{"compound": "transition state in the aqueous oxidation of the Ge-H bond of Ge(GeH3)3-H (a cluster model of germanium) by H2SO5", "system": "3 further explicit waters, etchant at 1 mol/L, its parts already together, one-step oxidation; at this point: Ge-O forms, H-O forms, Ge-H breaks and O-O breaks", "method": "ωB97M-V/SMD//B3LYP-D4", "remark": "probably too high, as this functional overestimates saddles with a long O-O bond", "WBI of the Ge–H bond to the leaving group": 0.71, "intrinsic atomic orbital partial charge on the central germanium atom [e]": 0.05, "net atomic charge of the leaving H from IAO population analysis [e]": 0.01, "Wiberg index for the partially formed Ge-O bond": 0.09}